{"compound": "CuHf2Bi3 intermetallic", "space_group": "P-4m2, no. 115", "system": "neutral native bismuth interstitial (Bi_{i}), vs. pure elements, 24 atoms/cell", "method": "SG4", "remark": "doubtful: it includes the strain energy of another functional's geometry", "energy of formation [eV]": 0.1}
{"compound": "Co2PtPdSi2 (cobalt platinum palladium silicide)", "space_group": "P4mm, no. 99", "system": "neutral silicon-site vacancy (VSi) (next to 4 Co, 1 Pd and 4 Pt), vs. pure elements, 24 atoms/cell", "method": "PET-OMat-S (machine-learned potential)", "energy of formation [eV]": 3.1}
{"compound": "TlSbTeO6", "space_group": "P312", "system": "neutral Tl interstitial, 27-atom cell, from the pure elements", "method": "GGA-PBEsol", "energy of formation [eV]": 0.9}
{"compound": "Mg2Cd2S3Te", "space_group": "Cmmm", "system": "neutral Cd-on-Mg antisite, 32-atom cell, from the pure elements", "method": "r²SCAN", "energy of formation [eV]": 1.6}
{"compound": "InCr4GeC2", "space_group": "P-6m2, no. 187", "system": "neutral native indium interstitial (In_{i}), vs. pure elements, 32 atoms/cell", "method": "r²SCAN", "remark": "doubtful", "energy of formation [eV]": 5.5}
{"compound": "Ba2PbRuO6 (barium lead ruthenium oxide)", "space_group": "I4/m, no. 87", "system": "neutral antisite lead on the barium sublattice (PbBa), vs. pure elements, 30 atoms/cell", "method": "MACE-MPA-0 (machine-learned potential)", "energy of formation [eV]": 3.7}
{"compound": "BaMg2As2 (barium magnesium arsenide)", "space_group": "I4/mmm, no. 139", "system": "neutral arsenic-site vacancy (VAs), vs. pure elements, 45 atoms/cell", "method": "r²SCAN+D3(BJ)-ATM", "energy of formation [eV]": 3.7}
{"compound": "NbPd14Al", "space_group": "P4/mmm", "system": "neutral O interstitial, 32-atom cell, from the pure elements", "method": "MACE-MPA-0 (machine-learned potential)", "energy of formation [eV]": 0.1}
{"compound": "WMo3S6Te2", "space_group": "Pm", "system": "neutral Te interstitial, 24-atom cell, from the pure elements", "method": "r²SCAN+rVV10", "remark": "doubtful: the cells may differ in a second way, such as a distortion that only some of them made, so their differences needn't come from the stated change", "energy of formation [eV]": 2.9}
{"compound": "MgHfCuZn intermetallic", "space_group": "F-43m, no. 216", "system": "neutral antisite zinc on the magnesium sublattice (ZnMg), vs. pure elements, 32 atoms/cell", "method": "mBEEF", "remark": "doubtful: it includes the strain energy of another functional's geometry", "energy of formation [eV]": 0.2}
{"compound": "CaPdIn5 intermetallic", "space_group": "P4/mmm, no. 123", "system": "neutral antisite indium on the calcium sublattice (InCa), vs. pure elements, 28 atoms/cell", "method": "PET-OMat-S (machine-learned potential)", "energy of formation [eV]": 2.1}
{"compound": "YZnIn2", "space_group": "P4/mmm", "system": "neutral Zn-on-In antisite, 32-atom cell, from the pure elements", "method": "PET-MAD-S 1.6 (machine-learned potential)", "energy of formation [eV]": 0.4}
{"compound": "Zn2HfO4 (zinc hafnium oxide)", "space_group": "Imma, no. 74", "system": "neutral zinc-site vacancy (VZn) (4-fold site), vs. pure elements, 28 atoms/cell", "method": "LDA", "energy of formation [eV]": 6.3}
{"compound": "Ag5Al3 intermetallic", "space_group": "Cm, no. 8", "system": "neutral hydrogen in an interstitial position (H_{i}), 32-site supercell, μ_Ag at the Ag-rich limit", "method": "r²SCAN", "energy of formation [eV]": 0.9}
{"compound": "Ag4Zn2Al intermetallic", "space_group": "Cmmm, no. 65", "system": "neutral silver-site vacancy (VAg) (10-fold site), vs. pure elements, 28 atoms/cell", "method": "SCAN+rVV10", "remark": "doubtful: it includes the strain energy of another functional's geometry", "energy of formation [eV]": 0.9}
{"compound": "Ta4WMo3", "space_group": "Pmmm", "system": "neutral Mo vacancy (site 2 of 2), 32-atom cell, from the pure elements", "method": "HSE", "remark": "doubtful: it includes the strain energy of another functional's geometry", "energy of formation [eV]": 3.7}
{"compound": "K3H2F", "space_group": "I4/mmm, no. 139", "system": "neutral hydrogen-site vacancy (VH), vs. pure elements, 30 atoms/cell", "method": "GGA-PBEsol", "energy of formation [eV]": 1.1}
{"compound": "YVN2 (yttrium vanadium nitride)", "space_group": "P6_3/mmc, no. 194", "system": "neutral antisite yttrium on the vanadium sublattice (Y_{V}), vs. pure elements, 32 atoms/cell", "method": "SevenNet-0 (machine-learned potential)", "energy of formation [eV]": 0.0}
{"compound": "WRhPt14", "space_group": "P4/mmm", "system": "neutral W-on-Pt antisite (site 2 of 5), 32-atom cell, from the pure elements", "method": "r²SCAN", "energy of formation [eV]": -0.1}
{"compound": "Cs2GeAs2", "space_group": "Ibam, no. 72", "system": "neutral cesium-site vacancy (VCs), vs. pure elements, 30 atoms/cell", "method": "r²SCAN", "energy of formation [eV]": 2.1}
{"compound": "Pt5GaAs (platinum gallium arsenide)", "space_group": "P4/mmm, no. 123", "system": "neutral antisite platinum on the arsenic sublattice (PtAs), vs. pure elements, 28 atoms/cell", "method": "HSE", "remark": "doubtful: it includes the strain energy of another functional's geometry", "energy of formation [eV]": 2.8}
{"compound": "HfTiSnS6 (hafnium titanium tin sulfide)", "space_group": "Cm, no. 8", "system": "neutral fluorine in an interstitial position (F_{i}), vs. pure elements, 27 atoms/cell", "method": "rev-vdW-DF2", "remark": "doubtful: it includes the strain energy of another functional's geometry", "energy of formation [eV]": -2.1}
{"compound": "Ge5Si5C2", "space_group": "P1", "system": "neutral Ge vacancy (site 4 of 5), 24-atom cell, from the pure elements", "method": "PET-MAD-S 1.6 (machine-learned potential)", "energy of formation [eV]": 1.4}
{"compound": "TiSbTe", "space_group": "C2/m, no. 12", "system": "neutral antisite antimony on the titanium sublattice (SbTi), vs. pure elements, 30 atoms/cell", "method": "r²SCAN+D3(BJ)", "remark": "doubtful: it includes the strain energy of another functional's geometry", "energy of formation [eV]": 3.5}